DFT results

Compound; Case; Theory; Remark; Result
organosilica glass (SiCOH) with Si:CH3 = 3:2 (model composition Si27C18O45H54); one N2 molecule; PBE0-D3(BJ) on r2SCAN+rVV10 geometries; "not checked against measurements; the glass is a bond-switching model"; incorporation energy at the lowest-energy site (relative to the isolated gas species, negative if bound, median of 5 supercells) -0.22 eV
a-Si3N4; one Ne atom; PBE0-D3(BJ) on r2SCAN+rVV10 geometries; "not checked against measurements; a learned potential made the glass"; incorporation energy at the lowest-energy site (relative to the isolated gas species, negative if bound, median of 5 supercells) 0.27 eV
amorphous HfO2; one Ne atom; PBE0-D3(BJ) on r2SCAN+rVV10 geometries; "not checked against measurements; a learned potential made the glass; in some cells a structure isn't fully relaxed"; incorporation energy at the lowest-energy site (relative to the isolated gas species, negative if bound, median of 5 supercells) 0.56 eV
a-SiO2; one HF molecule; rev-vdW-DF2 on r2SCAN+rVV10 geometries; "not checked against measurements; a learned potential made the glass"; incorporation energy at the lowest-energy site (relative to the isolated gas species, negative if bound, median of 5 supercells) -0.41 eV
B-doped silica glass with B/Si = 4/15 (simulated as Si30B8O72); one H2 molecule; rev-vdW-DF2 on r2SCAN+rVV10 geometries; "not checked against measurements; the glass is a bond-switching model"; incorporation energy at the lowest-energy site (relative to the isolated gas species, negative if bound, median of 5 supercells) -0.14 eV
amorphous SiBCN with 8 at.% H (Si28B24N54C8H10 model); one Ar atom; rev-vdW-DF2 on r2SCAN+rVV10 geometries; "not checked against measurements; the glass is a bond-switching model; in some cells counted from a lower form of the glass"; incorporation energy at the lowest-energy site (relative to the isolated gas species, negative if bound, median of 5 supercells) -0.27 eV
amorphous SiOCN with 11% H (modelled as Si40O40N18C10H14); one N2 molecule; rev-vdW-DF2 on r2SCAN+rVV10 geometries; "not checked against measurements; the glass is a bond-switching model; for the intact gas, which may also react with the glass"; incorporation energy at the lowest-energy site (relative to the isolated gas species, negative if bound, median of 5 supercells) -0.29 eV
Si28B6P4O75 model of BPSG with three B and two P for every 14 Si; one CO2 molecule; PBE0-D3(BJ) on r2SCAN+rVV10 geometries; "not checked against measurements; the glass is a bond-switching model"; incorporation energy at the lowest-energy site (relative to the isolated gas species, negative if bound, median of 5 supercells) -0.38 eV
a-SiC:H (42 at.% H, Si40C44H60); one Ar atom; r2SCAN+rVV10; "not checked against measurements; the glass is a bond-switching model"; "incorporation energy at the lowest-energy site (relative to the isolated gas species, negative if bound, median of 5 supercells) 0.02 eV; ZPE-corrected solution energy at the most stable site (relative to the free gas, negative if bound, median of 5 cells) 0.04 eV"
OSG network (SiCOH) of composition Si30C10O55H30 with a third as many CH3 groups as silicon atoms; one Ne atom; r2SCAN on r2SCAN+rVV10 geometries; "not checked against measurements; the glass is a bond-switching model"; incorporation energy at the lowest-energy site (relative to the isolated gas species, negative if bound, median of 5 supercells) -0.06 eV
phosphosilicate glass (P/Si molar ratio 0.125, simulated as Si32P4O74); one HCl molecule; r2SCAN+rVV10; "not checked against measurements; the glass is a bond-switching model; for the intact gas, which may also react with the glass"; "incorporation energy at the lowest-energy site (relative to the isolated gas species, negative if bound, median of 5 supercells) -0.47 eV; ZPE-corrected solution energy at the most stable site (relative to the free gas, negative if bound, median of 5 cells) -0.42 eV"
amorphous SiO_x (x = 1.75) in a supercell of composition Si40O70; one H2O molecule; rev-vdW-DF2 on r2SCAN+rVV10 geometries; "not checked against measurements; the glass is a bond-switching model"; incorporation energy at the lowest-energy site (relative to the isolated gas species, negative if bound, median of 5 supercells) -0.51 eV